Computed values

Within r2SCAN+rVV10, C$_{12}$H$_{16}$N$_{6}$NiO$_{2}$S$_{2}$ [#2] is found to have a magnetic moment of 0.05 μ_B/atom. Within DFT (r2SCAN), Co$_{5}$Ga$_{7}$Y [#44] is found to have a magnetic moment of 0.50 μ_B/atom. Na3Np3ZrS8 [R-3m] was studied in DFT (r2SCAN), where its magnetic moment equals 0.80 μ_B/atom. Within r2SCAN+U+rVV10, Br$_{8}$CdFe$_{2}$K [#12] is found to have a magnetic moment of 0.75 μ_B/atom. Within r2SCAN+U+rVV10, Br$_{8}$Fe$_{2}$Sn [#12] is found to have a magnetic moment of 0.00 μ_B/atom. RbBiCoCl6 [C2] was studied in r2SCAN+U+rVV10, where its magnetic moment equals 0.33 μ_B/atom. Within r2SCAN+rVV10, Ba$_{2}$FeS$_{3}$ [#62] is found to have a magnetic moment of 0.00 μ_B/atom. Within DFT (r2SCAN), Sr2CuPoO6 [I4/m] is found to have a magnetic moment of 0.10 μ_B/atom. Br$_{8}$KPu$_{2}$Sn [#10] was studied in r2SCAN+rVV10, where its magnetic moment equals 0.92 μ_B/atom. Within r2SCAN+U, O$_{4}$PV [#62] is found to have a magnetic moment of 0.00 μ_B/atom. Within DFT (r2SCAN), Ca$_{2}$In$_{2}$Y [#127] is found to have a magnetic moment of 0.14 μ_B/atom. Within r2SCAN+rVV10, Cs$_{2}$P$_{2}$Rb [#15] is found to have a magnetic moment of 0.20 μ_B/atom. Within DFT (r2SCAN), CsF$_{10}$Pu$_{3}$ [#8] is found to have a magnetic moment of 0.00 μ_B/atom. Within r2SCAN+U, Ba$_{3}$Mn$_{2}$O$_{9}$Ti [#194] is found to have a magnetic moment of 0.00 μ_B/atom. PaHSeCl [R3m] was studied in r2SCAN+rVV10, where its magnetic moment equals 0.25 μ_B/atom. ScHfCoRu [P4mm] was studied in DFT (r2SCAN), where its magnetic moment equals 0.00 μ_B/atom. Within r2SCAN+U+rVV10, HgI$_{6}$MnNa$_{2}$ [#146] is found to have a magnetic moment of 0.00 μ_B/atom. Within DFT (r2SCAN), Ge$_{3}$V$_{2}$Zr$_{3}$ [#193] is found to have a magnetic moment of 0.00 μ_B/atom. Cl$_{4}$CuRb$_{2}$ [#64] was studied in r2SCAN+U+rVV10, where its magnetic moment equals 0.14 μ_B/atom. Ca9Y3Co4O24 [P1] was studied in r2SCAN+U, where its magnetic moment equals 0.23 μ_B/atom. Mn4CoRu3 [P4/mmm] was studied in DFT (r2SCAN), where its magnetic moment equals 1.69 μ_B/atom. Within DFT (r2SCAN), Fe$_{4}$Ge$_{6}$Sc [#42] is found to have a magnetic moment of 0.00 μ_B/atom. NiSi$_{5}$Y$_{10}$ [#42] was studied in DFT (r2SCAN), where its magnetic moment equals 0.13 μ_B/atom. Cs3Cd2PuBr9 [P-3m1] was studied in r2SCAN+rVV10, where its magnetic moment equals 0.00 μ_B/atom.